1. AuAg2RhBa8 in P2/m: DFT (r2SCAN) electric field gradient Vzz at Rh -1.57 ×10²¹ V/m², electric field gradient asymmetry η at the rhodium nucleus 0.33, electric field gradient Vzz at Ag 2.29 ×10²¹ V/m², electric field gradient asymmetry η at the silver nucleus 0.63
2. Sc2SnC in P63/mmc: DFT (r2SCAN) electric field gradient Vzz at Sc 1.27 ×10²¹ V/m², electric field gradient asymmetry η at the scandium nucleus 0.00, magnitude of CQ(Sc) 6.74 MHz, highest ν_NQR(Sc) 1.44 MHz, electric field gradient Vzz at Sn -37.1 ×10²¹ V/m², electric field gradient asymmetry η at the tin nucleus 0.00
3. ordered CaGa0.75Al0.25 in Pmm2: DFT (r2SCAN) electric field gradient Vzz at Al 2.33 ×10²¹ V/m², electric field gradient asymmetry η at the aluminum nucleus 0.02, magnitude of CQ(Al) 8.28 MHz, highest ν_NQR(Al) 2.48 MHz
4. MgAgGa4 in P2/m: DFT (r2SCAN) electric field gradient Vzz at Mg 0.41 ×10²¹ V/m², electric field gradient asymmetry η at the magnesium nucleus 0.09, magnitude of CQ(Mg) 1.96 MHz, highest ν_NQR(Mg) 0.586 MHz, electric field gradient Vzz at Ag -2.01 ×10²¹ V/m², electric field gradient asymmetry η at the silver nucleus 0.15
5. LaPdAuAl2 in P4/nmm: DFT (r2SCAN) electric field gradient Vzz at La 5.85 ×10²¹ V/m², electric field gradient asymmetry η at the lanthanum nucleus 0.00, magnitude of CQ(La) 29.2 MHz, highest ν_NQR(La) 6.25 MHz
6. AlKRb2P2 in Ibam: r2SCAN+rVV10 electric field gradient Vzz at P -3.75 ×10²¹ V/m², electric field gradient asymmetry η at the phosphorus nucleus 0.01
7. AgCs2F6 in I4/mmm: DFT (r2SCAN) electric field gradient Vzz at Cs -0.46 ×10²¹ V/m², electric field gradient asymmetry η at the cesium nucleus 0.01, magnitude of CQ(Cs) 0.038 MHz, highest ν_NQR(Cs) 0.008 MHz, electric field gradient Vzz at Ag 19.1 ×10²¹ V/m², electric field gradient asymmetry η at the silver nucleus 0.00
8. PbEuO2H2Br2 in Cm: DFT (r2SCAN) electric field gradient Vzz at Pb -17.3 ×10²¹ V/m², electric field gradient asymmetry η at the lead nucleus 0.90, electric field gradient Vzz at Eu 11.8 ×10²¹ V/m², electric field gradient asymmetry η at the europium nucleus 0.62, magnitude of CQ(Eu) 259 MHz, highest ν_NQR(Eu) 72.9 MHz
9. Sr3Li4As2P2 in Immm: DFT (r2SCAN) electric field gradient Vzz at Li 0.047 ×10²¹ V/m², electric field gradient asymmetry η at the lithium nucleus 0.97, magnitude of CQ(Li) 0.045 MHz, highest ν_NQR(Li) 0.026 MHz, electric field gradient Vzz at As 3.06 ×10²¹ V/m², electric field gradient asymmetry η at the arsenic nucleus 0.67
10. Al2Ag4La in I4/mmm: DFT (r2SCAN) electric field gradient Vzz at La -3.07 ×10²¹ V/m², electric field gradient asymmetry η at the lanthanum nucleus 0.00, magnitude of CQ(La) 15.3 MHz, highest ν_NQR(La) 3.28 MHz, electric field gradient Vzz at Ag 3.96 ×10²¹ V/m², electric field gradient asymmetry η at the silver nucleus 0.20
11. CmTlPo2 in R-3m: r2SCAN+rVV10 electric field gradient Vzz at Tl -2.47 ×10²¹ V/m², electric field gradient asymmetry η at the thallium nucleus 0.00, electric field gradient Vzz at Po 8.72 ×10²¹ V/m², electric field gradient asymmetry η at the polonium nucleus 0.01
12. MoMn2Pd9 in P4/mmm: DFT (r2SCAN) electric field gradient Vzz at Mo 1.63 ×10²¹ V/m², electric field gradient asymmetry η at the molybdenum nucleus 0.00, magnitude of CQ(Mo) 0.868 MHz, highest ν_NQR(Mo) 0.260 MHz, electric field gradient Vzz at Mn 0.43 ×10²¹ V/m², electric field gradient asymmetry η at the manganese nucleus 0.00
13. AgRuSb6 in C2/m: r2SCAN+rVV10 electric field gradient Vzz at Ru 2.75 ×10²¹ V/m², electric field gradient asymmetry η at the ruthenium nucleus 0.43, magnitude of CQ(Ru) 30.6 MHz, highest ν_NQR(Ru) 8.88 MHz, electric field gradient Vzz at Ag 0.72 ×10²¹ V/m², electric field gradient asymmetry η at the silver nucleus 0.38
14. YBiO2S in P3m1: DFT (r2SCAN) electric field gradient Vzz at Y -0.58 ×10²¹ V/m², electric field gradient asymmetry η at the yttrium nucleus 0.00, electric field gradient Vzz at Bi -10.1 ×10²¹ V/m², electric field gradient asymmetry η at the bismuth nucleus 0.00, magnitude of CQ(Bi) 103 MHz, highest ν_NQR(Bi) 17.2 MHz
15. VTi15O24 in P1: r2SCAN+U electric field gradient Vzz at V 1.22 ×10²¹ V/m², electric field gradient asymmetry η at the vanadium nucleus 0.36, magnitude of CQ(V) 1.53 MHz, highest ν_NQR(V) 0.324 MHz
16. C16H20N10O4S2Zn in P-1: r2SCAN+rVV10 electric field gradient Vzz at Zn 3.08 ×10²¹ V/m², electric field gradient asymmetry η at the zinc nucleus 0.67, magnitude of CQ(Zn) 9.10 MHz, highest ν_NQR(Zn) 2.54 MHz, electric field gradient Vzz at S 21.5 ×10²¹ V/m², electric field gradient asymmetry η at the sulfur nucleus 0.06
17. Ga4Co3Mg2 in Fmmm: DFT (r2SCAN) electric field gradient Vzz at Mg 0.36 ×10²¹ V/m², electric field gradient asymmetry η at the magnesium nucleus 0.75, magnitude of CQ(Mg) 1.72 MHz, highest ν_NQR(Mg) 0.475 MHz, electric field gradient Vzz at Ga -8.83 ×10²¹ V/m², electric field gradient asymmetry η at the gallium nucleus 0.62
18. Co2Sc7S2 in Imm2: DFT (r2SCAN) electric field gradient Vzz at Co 6.31 ×10²¹ V/m², electric field gradient asymmetry η at the cobalt nucleus 0.87, magnitude of CQ(Co) 64.1 MHz, highest ν_NQR(Co) 12.6 MHz
19. C10H6Br4Cl2CoN2 in P-4b2: r2SCAN+rVV10 electric field gradient Vzz at Cl -8.20 ×10²¹ V/m², electric field gradient asymmetry η at the chlorine nucleus 0.65, magnitude of CQ(Cl) 16.2 MHz, highest ν_NQR(Cl) 8.65 MHz
20. Rb2K2OCl2 in I4/mmm: r2SCAN+rVV10 electric field gradient Vzz at Rb -10.5 ×10²¹ V/m², electric field gradient asymmetry η at the rubidium nucleus 0.00, magnitude of CQ(Rb) 33.8 MHz, highest ν_NQR(Rb) 16.9 MHz, electric field gradient Vzz at K -10.0 ×10²¹ V/m², electric field gradient asymmetry η at the potassium nucleus 0.11
21. Zn2AuNi in I4/mmm: DFT (r2SCAN) electric field gradient Vzz at Ni 0.85 ×10²¹ V/m², electric field gradient asymmetry η at the nickel nucleus 0.00, magnitude of CQ(Ni) 3.32 MHz, highest ν_NQR(Ni) 1.66 MHz, electric field gradient Vzz at Zn -2.34 ×10²¹ V/m², electric field gradient asymmetry η at the zinc nucleus 0.00
22. NiMn2Cr in P4/mmm: DFT (r2SCAN) electric field gradient Vzz at Cr 0.39 ×10²¹ V/m², electric field gradient asymmetry η at the chromium nucleus 0.00, magnitude of CQ(Cr) 1.42 MHz, highest ν_NQR(Cr) 0.712 MHz, electric field gradient Vzz at Mn -0.63 ×10²¹ V/m², electric field gradient asymmetry η at the manganese nucleus 0.00
23. FePS in Pmn21: DFT (r2SCAN) electric field gradient Vzz at Fe -9.10 ×10²¹ V/m², electric field gradient asymmetry η at the iron nucleus 0.59, electric field gradient Vzz at P 9.11 ×10²¹ V/m², electric field gradient asymmetry η at the phosphorus nucleus 0.86, electric field gradient Vzz at S 8.06 ×10²¹ V/m², electric field gradient asymmetry η at the sulfur nucleus 0.02
24. InAu5Pd6 in Cmmm: DFT (r2SCAN) electric field gradient Vzz at In -3.47 ×10²¹ V/m², electric field gradient asymmetry η at the indium nucleus 0.24, magnitude of CQ(In) 64.7 MHz, highest ν_NQR(In) 10.7 MHz
25. HgAgSeCl in Pbam: r2SCAN+rVV10 electric field gradient Vzz at Ag 13.1 ×10²¹ V/m², electric field gradient asymmetry η at the silver nucleus 0.04, electric field gradient Vzz at Se -21.0 ×10²¹ V/m², electric field gradient asymmetry η at the selenium nucleus 0.07, electric field gradient Vzz at Cl 5.02 ×10²¹ V/m², electric field gradient asymmetry η at the chlorine nucleus 0.19
26. Tl3Pu2HfS6 in C2/m: r2SCAN+rVV10 electric field gradient Vzz at Hf 4.28 ×10²¹ V/m², electric field gradient asymmetry η at the hafnium nucleus 0.24, magnitude of CQ(Hf) 349 MHz, highest ν_NQR(Hf) 74.3 MHz
27. ZnCeFrTe3 in Cmcm: r2SCAN+rVV10 electric field gradient Vzz at Fr 7.70 ×10²¹ V/m², electric field gradient asymmetry η at the francium nucleus 0.62, electric field gradient Vzz at Zn -3.26 ×10²¹ V/m², electric field gradient asymmetry η at the zinc nucleus 0.30, magnitude of CQ(Zn) 9.61 MHz, highest ν_NQR(Zn) 2.83 MHz
28. SnSr2Te2S2 in P21/m: r2SCAN+rVV10 electric field gradient Vzz at Sn 5.28 ×10²¹ V/m², electric field gradient asymmetry η at the tin nucleus 0.36, electric field gradient Vzz at S 10.7 ×10²¹ V/m², electric field gradient asymmetry η at the sulfur nucleus 0.18, magnitude of CQ(S) 18.0 MHz, highest ν_NQR(S) 9.02 MHz
29. PtPdRhSc in Pmmm: DFT (r2SCAN) electric field gradient Vzz at Pd -4.94 ×10²¹ V/m², electric field gradient asymmetry η at the palladium nucleus 0.37, magnitude of CQ(Pd) 78.9 MHz, highest ν_NQR(Pd) 23.1 MHz
30. Pd6Sr2SiP in R-3m: DFT (r2SCAN) electric field gradient Vzz at P 2.47 ×10²¹ V/m², electric field gradient asymmetry η at the phosphorus nucleus 0.00
31. Mg5Rh6Zn in Immm: DFT (r2SCAN) electric field gradient Vzz at Zn -0.17 ×10²¹ V/m², electric field gradient asymmetry η at the zinc nucleus 0.81, magnitude of CQ(Zn) 0.491 MHz, highest ν_NQR(Zn) 0.134 MHz
32. Mn2Ni9Ge in P4/mmm: DFT (r2SCAN) electric field gradient Vzz at Mn 0.23 ×10²¹ V/m², electric field gradient asymmetry η at the manganese nucleus 0.00, magnitude of CQ(Mn) 1.83 MHz, highest ν_NQR(Mn) 0.549 MHz